Compound  Space group  Theory  Magnetic moment on the plutonium atom [μB]
orthorhombic Pu2Rb2Br7  Cmmm  r²SCAN+rVV10  5.24